| formula | symmetry | case | theory | result |
|---|---|---|---|---|
| Co4Ni3 | P63/m | double counting: fixed, kelvin: 600 | r2SCAN+DMFT at 600 K with a fixed double counting, paramagnetic | DMFT-calculated electronic gap of the paramagnet 0.0 eV |
| Bi2MnY6 | P-62m | j: 1.0, double counting: fixed, kelvin: 600 | r2SCAN+DMFT at 600 K with J = 1 eV and a fixed double counting, paramagnetic | DMFT-calculated electronic gap of the paramagnet 0.0 eV; largest screened local moment along one axis from paramagnetic DMFT 2.49 Bohr magnetons; maximum instantaneous local moment along a single axis (DMFT) 3.24 Bohr magnetons |
| Sc3Mn4Ge4 | Immm | double counting: fixed, kelvin: 600 | r2SCAN+DMFT at 600 K with a fixed double counting, paramagnetic | DMFT-calculated electronic gap of the paramagnet 0.0 eV; largest screened local moment along one axis from paramagnetic DMFT 2.76 Bohr magnetons; maximum instantaneous local moment along a single axis (DMFT) 3.14 Bohr magnetons |
| MnNbP | Pnma | double counting: fixed, kelvin: 600 | r2SCAN+DMFT at 600 K with a fixed double counting, paramagnetic | DMFT-calculated electronic gap of the paramagnet 0.0 eV; maximum instantaneous local moment along a single axis (DMFT) 2.21 Bohr magnetons |